Computed values

| Compound | Symmetry | Functional | Volume [Å³/atom] |
|---|---|---|---|
| Pb2HfTiO6 | Pmm2 | LDA | 13 |
| K2TaNbS6 | Fm-3m | PBE | 23 |